Simulation summary

sodium silver bromide (Na2AgBr3) [Immm] by r2SCAN+rVV10 -> E_form -1.33 eV/atom
intermetallic BaIr2Ga3 [Cmcm] by r²SCAN -> maximum ρλ over the transport axes 24.2 ×10⁻¹⁶ Ω m²